Simulation summary

| Compound | Symmetry | Case | experimental value | Method | Remark | Result |
|---|---|---|---|---|---|---|
| β-NaS | P63/mmc | +1% isotropic strain within the (0001) plane | - | PBE+D3(BJ) | doubtful | hole effective mass (harmonic mean over directions) 0.940 mₑ |
| GaIn2BAs4 | I-4 | +1% isotropic strain within the (100) plane | - | DFT-PBEsol | - | hole effective mass (harmonic mean over directions) 0.063 mₑ; energy relative to the unstrained structure 1.434 meV atom⁻¹; mean in-plane stress (negative in compression) 1.115 GPa |
| Ge4SSe2Te | Pm | -1% uniaxial strain along [010] | - | DFT (LDA) | - | hole effective mass (harmonic mean over directions) 0.579 mₑ |
| Al3In2NP4 | Cm | +2% isotropic strain within the (010) plane | - | DFT-PBEsol | doubtful: the gap is so narrow that the bands may be inverted | hole effective mass (harmonic mean over directions) 0.408 mₑ |
| ZrHfO4 | P21/m | - | - | DFT-PBEsol | doubtful | hole effective mass (harmonic mean over directions) 1.835 mₑ |
| MgGeN2 | P3m1 | - | - | DFT-PBEsol | doubtful: the gap is so narrow that the bands may be inverted | hole effective mass (harmonic mean over directions) 0.344 mₑ |
| Y3TlZnP4 | P-43m | +1.6% uniaxial strain along [111] | - | DFT-PBE | - | hole effective mass (harmonic mean over directions) 0.820 mₑ; energy relative to the unstrained structure 0.467 meV atom⁻¹; axial stress under uniaxial loading (tensile positive) 0.355 GPa |
| VNbO5 | Cm | biaxially strained by +3% in the (001) plane, cell otherwise fixed | - | LAK | - | hole effective mass (harmonic mean over directions) 2.270 mₑ |
| Sn2CdZnO6 | R3 | - | - | DFT-PBE | - | hole effective mass (harmonic mean over directions) 2.622 mₑ |
| CdB2HfO6 | R-3 | - | - | DFT-PBEsol | - | hole effective mass (harmonic mean over directions) 1.128 mₑ |
| BiNa2SbO6 | R3 | +0.5% isotropic strain within the (0001) plane | - | PBE+D3(BJ) | doubtful | hole effective mass (harmonic mean over directions) 5.564 mₑ |
| Sc3AlO6 | R3 | - | - | mBJ | doubtful | hole effective mass (harmonic mean over directions) 1.832 mₑ |
| Ge2Bi2STe4 | Cm | - | - | WC | doubtful: the gap is so narrow that the bands may be inverted | hole effective mass (harmonic mean over directions) 0.374 mₑ |
| PtZrS4 | P2/m | - | - | PBE+D3(BJ) | - | hole effective mass (harmonic mean over directions) 0.531 mₑ |
| Ti2SrBaO6 | Pm | - | - | DFT-PBE | doubtful | hole effective mass (harmonic mean over directions) 1.473 mₑ |
| CaLi4B2O6 | Pnnm | biaxially strained by +3% in the (100) plane, cell otherwise fixed | - | DFT-PBE | doubtful | hole effective mass (harmonic mean over directions) 4.149 mₑ |
| Mo4S5SeTe2 | Cm | - | - | PBE+rVV10L | doubtful | hole effective mass (harmonic mean over directions) 1.400 mₑ |
| AgAu3O2 | R-3m | +0.75% biaxial strain in the (0001) plane | - | DFT-PBEsol | - | hole effective mass (harmonic mean over directions) 0.299 mₑ; energy relative to the unstrained structure 0.334 meV atom⁻¹; mean in-plane stress (negative in compression) 0.424 GPa |
| MgMnSeTe | Pmm2 | - | - | DFT-PBEsol | not the ground state | hole effective mass (harmonic mean over directions) 0.334 mₑ; GH 12.30 GPa; E_VRH 33.85 GPa; maximum site-projected spin moment 4.167 μ_B; isotropic Poisson ratio (VRH) 0.376; longitudinal acoustic velocity (polycrystalline average) 3.848 km/s |
| LuLiCs2Cl6 | R-3m | +2.4% [11-20] uniaxial strain | - | DFT-PBE | - | hole effective mass (harmonic mean over directions) 1.633 mₑ |
| SnGeTe2 | - | sheet, +2% biaxial strain in its plane | - | revPBE | - | hole effective mass (harmonic mean over directions) 0.153 mₑ |
| SiC | P3m1 | under 3 GPa pressure | SiC (6H, P63mc): hole mass = 1 m_e (p-type, Hall measurements) | RPBE | - | hole effective mass (harmonic mean over directions) 0.563 mₑ |
| Hf3S4Se2 | P-3m1 | - | - | DFT-r2SCAN | - | hole effective mass (harmonic mean over directions) 0.275 mₑ |
| Pd3P2S8 | P-3m1 | -3% uniaxial strain along [1-100] | - | rev-vdW-DF2 | - | hole effective mass (harmonic mean over directions) 1.172 mₑ; energy relative to the unstrained structure 1.293 meV atom⁻¹; axial stress under uniaxial loading (tensile positive) -0.602 GPa |